Calculated properties

formula & space group & system & theory & remark & result \\
\hline
alpha-alumina & - & O-site F complexed with O-site F (FO–FO), charge -1, spin 1/2, about C1 symmetry, nucleus: F with 2 Al at 1.89 to 1.93 Å and 1 F at 2.06 Å, part of the defect, 1.89 Å from the atom with the most spin & r2SCAN on HSE06 geometries & this charge is never the stable one; in a test radical the isotropic part was over 25% off the all-electron value & Fermi contact hyperfine constant for ¹⁹F 120 MHz; anisotropic ¹⁹F hyperfine constant b (A∥ = a + 2b) 45.7 MHz \\
V_O defect in the interface region of a-ZrO2 on a-Al2O3 & - & 0.6 Å into the amorphous ZrO2 from interface 1, total charge 0, reaction: the O vacancy + H2 → 2 H on its cations & HSE06 + transition-state theory with a kT/h prefactor & one path at one site in one model; the H2 is bound to the site; an end point may not be fully relaxed; more than one step, with one saddle converged; not checked against measurements & log10 kr (s⁻¹, ZPE-corrected, T = 125 °C) -1.7; log10 kr (s⁻¹, ZPE-corrected, T = 400 °C) 4.5 \\
IrAl & Pm-3m & randomly placed W atoms on Ir sites, 2.8 per 100 lattice sites, or 6% of the Ir sites & PBEsol & - & root mean square deviation (RMSD) of atomic positions from the lattice sites 0.04 Å; largest principal strain against the perfect crystal at equal volume, in any cell, uncertain by up to 2 points 0.3 % \\
the reaction Ta(NH)Cl4* → TaCl4* + NH* on N-terminated ε-TaN(10-11) & - & - & rev-vdW-DF2 & the saddle has no imaginary mode on a rigid slab; the barrier may be too low, as DFT didn't follow the whole path & length of the breaking Ta-N bond in the transition state 3.15 Å \\
H_i in a-In-Ga-Mg-O (In:Ga:Mg = 1:1:1) & - & 154-atom sample no. 3 & HSE06 (relaxed in HSE06) & a learned potential made the glass; the activation energy is too high, to judge by measurements on In-Ga-Zn oxides & long-range diffusion barrier relative to the most stable site, q = +1 1.50 eV \\
orthorhombic rhodium silicide & Pnma & vacancy-assisted Li migration, on Si's site, paired with a vacancy of Si, axes b < a < c & PBEsol on r2SCAN geometries & the same calculation in r2SCAN missed its lab check & Ea for diffusion at constant cv 0.58 eV \\
amorphous In-Zn mixed oxide with a molar In-to-Zn ratio of 1:1 & - & In atom (bonded to 6 O; 3.62 Å from the defect) at an O vacancy (charge +2; the missing O was bonded to 2 In and 2 Zn; nearest metals Zn at 2.1 Å, In at 2.3 Å, Zn at 2.5 Å, In at 3.0 Å and In at 3.6 Å) & HSE06 on r2SCAN geometries & such values missed their lab check, which had only other elements; a learned potential made the glass; includes a lasting rearrangement of the glass & QCC C_Q for In-115 231 MHz \\
hydroxylated m-HfO2(-111) surface (OH coverage: 2.3 nm⁻² terminal, 2.3 nm⁻² bridging) & - & band of the skeletal bend at C bonded to Mo and O (mixed with the skeletal bend at Mo bonded to five C and O; skeletal bend at O bonded to C and Hf; the highest in wavenumber of 4 such; 2 modes per cell) at the reacting site after the step Mo(CO)6 → Mo(CO)5* + CO, 1.3 nm² cell & r2SCAN+rVV10 & the product may have lower forms & weight of the assigned motion in the band 41 % \\
surface decomposition of MoO2Br* to MoOBr* + O* on the Si termination of Mo5Si3(110) & - & - & RPBE//rev-vdW-DF2 & this method puts whole depositions too far uphill & ΔrE for separately adsorbed species -0.35 eV \\
reaction Me-amd* → CH3NC(CH3)NCH2* + H* on Ru(10-15) precovered with 23.6 B per nm² & - & 1.35 nm² cell, Me-amd: N,N'-dimethylacetamidinate & rev-vdW-DF2 & this method missed its lab check on clean surfaces' barriers; the surface itself rearranges; the barrier may be far too high, as the path may not begin at the reactant's lowest pose; the search may have missed a lower arrangement of the layer; the barrier may be too low, as DFT didn't follow the whole path & Ea,rev (from separately adsorbed products) 2.19 eV \\
zinc oxide & - & Zn-site Mn (MnZn), charge +1, 4 unpaired electrons, no free-carrier scattering, 1e20 defects/cm³, averaged over directions & HSE06 (partly with r2SCAN force constants) + T-matrix and Boltzmann transport & the same calculation in r2SCAN missed its lab check on dopants that give free carriers; leaves out scattering by the defect's spin or reorientation; from a small supercell, whose images affect the defect strongly & κ_lat at 300 K with the defects modeled as pure mass disorder 53.7 W/(m·K) \\
V_O near the SiO2/Si(001) interface & - & 0.1 Å into the Si from interface 1, total charge +1, reaction: Si-H-Si → Si-Si + H on a nearby anion & HSE06 & one path at one site in one model; the products have a lower arrangement; not checked against measurements & ΔE_rxn 0.64 eV \\